Calculated properties

Ag1 F10 P1 Xe2 [I4/mcm, No. 140] was studied in r2SCAN+rVV10, where its shear modulus equals 13.4 GPa, its Young's modulus equals 36.0 GPa, its Poisson ratio equals 0.34, its density equals 4.60 g/cm³, its hydrostatic bulk modulus equals 35.9 GPa and its universal anisotropy index equals 2.2.